Calculated properties

At the AM05 level, a substitutional Pd impurity at the Mo site (PdMo) in α-B₂Mo [P6/mmm] (with 12.5% palladium) shows a mean density of states in a window of roughly ±0.4 eV centred on EF of 0.420 states/eV per atom. According to r²SCAN, a neutral missing Pt atom (VPt) in hexagonal IrMg₄PtSi₂ [P6̄m2] (32-atom supercell) has a mean density of states in a window of roughly ±0.4 eV centred on EF of 0.209 states/eV per atom. According to GGA-PBEsol, a neutral N interstitial in Ca5Y3S8 [R-3m] (32-atom cell) has a mean density of states in a window of roughly ±0.4 eV centred on EF of 0.182 states/eV per atom. At the HSE level, a neutral missing Nb atom (VNb) (next to 4 Nb and 4 W) in orthorhombic Nb₅W [Cmmm] (24-atom supercell) shows a mean density of states in a window of roughly ±0.4 eV centred on EF of 0.975 states/eV per atom. At the GGA-PBEsol level, Ir3S2Te4 [C2/m] shows a mean density of states in a window of roughly ±0.4 eV centred on EF of 0.213 states/eV per atom. At the rVV10 level, a substitutional S impurity at the Br site (SBr) in monoclinic Br₂I₂OW [C2/m] (with 16.7% sulfur) shows a mean density of states in a window of roughly ±0.4 eV centred on EF of 0.490 states/eV per atom. At the rev-vdW-DF2 level, tetragonal LaSeSn [P4/nmm] shows a mean density of states in a window of roughly ±0.4 eV centred on EF of 0.504 states/eV per atom. At the HSE level, a neutral native Sn interstitial (Snᵢ) in cubic AgAuSn [F4̄3m] (24-atom supercell) shows a mean density of states in a window of roughly ±0.4 eV centred on EF of 0.297 states/eV per atom. At the HSE level, a neutral Al antisite on the Ge site (AlGe) (site 5 of 5) in monoclinic AlGe₇Zr₄ [C2] (48-atom supercell) shows a mean density of states in a window of roughly ±0.4 eV centred on EF of 0.194 states/eV per atom. At the HSE level, a substitutional Sn impurity at the Ga site (SnGa) in rhombohedral Cu₂GaRuSc₄ [R3̄m] (site fraction 1/4) shows a mean density of states in a window of roughly ±0.4 eV centred on EF of 0.471 states/eV per atom. At the r²SCAN+rVV10 level, a substitutional Mn impurity at the Al site (MnAl) in gamma′-AlNi₃ [Pm3̄m] (site fraction 1/8) shows a mean density of states in a window of roughly ±0.4 eV centred on EF of 0.618 states/eV per atom, a spin polarisation near the Fermi level of -42.83 %, a net magnetic moment of the simulation cell (spin only) of 12.26 μ_B and a largest local magnetic moment (spin contribution) of 3.656 μ_B. According to MS-PBEl, As substituting for Ir in L10 VIr [P4/mmm] (1 in 16) has a mean density of states in a window of roughly ±0.4 eV centred on EF of 0.935 states/eV per atom. At the HSE level, a substitutional Hg impurity at the In site (HgIn) (4-fold site) in orthorhombic In₃La₂MgZn₄ [C222] (site fraction 1/9) shows a mean density of states in a window of roughly ±0.4 eV centred on EF of 0.343 states/eV per atom. According to HSE, monoclinic C₄Ge₃ [Cm] has a mean density of states in a window of roughly ±0.4 eV centred on EF of 0.134 states/eV per atom. According to HSE12s, a neutral native Zr interstitial (Zrᵢ) in orthorhombic Rh₃TiZr₂ [Immm] (36-atom supercell) has a mean density of states in a window of roughly ±0.4 eV centred on EF of 0.431 states/eV per atom. At the r²SCAN+D3(BJ) level, a substitutional Na impurity at the Ru site (NaRu) in hexagonal B₃Ru₂ [P6₃/mmc] (site fraction 1/16) shows a mean density of states in a window of roughly ±0.4 eV centred on EF of 0.194 states/eV per atom.